Calculated properties

Compound & Space group & Functional & Remark & Maximum local magnetic moment [Bohr magnetons] & Spontaneous magnetization [T] & Absolute spin polarisation at the Fermi level [%] & Energy by which FM order is favored over the best competing order [meV per magnetic atom] \\
\hline
Co5Ge2Bi & P6_3/mmc & r2SCAN+rVV10 & the magnetic order is undecided & 1.66 & 0.66 & 52 & 1 \\